How well do first-principles methods describe Fe (Im-3m)?

Density
- measured: 7.86 g/cm³ (α (bcc))
- measured: 7.87 g/cm³ (α)
- measured: 7.9 g/cm³ (99.95% pure)
- measured: 7800 kg/m³, or 7.8 g/cm³ (purified)
- calculated, DFT (LDA): 8.905 g/cm³

Debye temperature
- measured: 467 K (α, bulk)
- measured: 455 K (856-layer polytype, calorimetric, from temperature where cv = 2.856R)
- measured: 470 K (α (bcc), ferromagnetic)
- calculated, DFT (LDA): 551.8 K
- calculated, DFT (PBE): 433.3 K

Lattice constant a
- measured: 2.866 Å (bcc)
- measured: 2.86 Å (α, bcc, 293 K)
- measured: 2.866 Å (α)
- calculated, DFT (LDA): 2.75 Å